Computed values

crystal	case	method	remark	critical recoil energy for the Hf to be ejected as HfBrO(OH)₂ [eV]
amorphous HfO2 with 6.7 OH per nm², then modified (OH replaced by Br: 1.7 per nm²)	recoil ejection of HfBr from the surface, kick along the outward normal to the group HfBr as a whole, which has 5 Hf-O bonds to the surface and whose Hf lies 2.58 Å below the highest atom, 1.19 nm² cell at 0 K	r2SCAN molecular dynamics	not checked against measurements; may be off, as the trajectory didn't conserve energy well; a learned potential made the glass; the threshold for a recoil of one of its atoms alone could be quite different	16.2